Computed values

MoN6Sc5(010) surface (C2/m, no. 12), 14.0 Å film by DFT-HSE06 (remark: doubtful: it includes the strain energy of another functional's geometry) → surface energy 2.56 J m-2